First-principles data

- C (space group Fd-3m), Be on C's site next to a vacancy of C, charge -3, spin 1/2, about Cs symmetry, nucleus: C with 4 C at 1.52 to 1.56 Å, 1.52 Å from the atom with the most spin, mean of 2 alike: r2SCAN on HSE06 geometries (remark: in a test radical the isotropic part was over 25% off the all-electron value) carbon-13 contact hyperfine coupling -13.6 MHz, dipolar ¹³C hyperfine coupling constant T (A∥ = a_iso + 2T) 0.64 MHz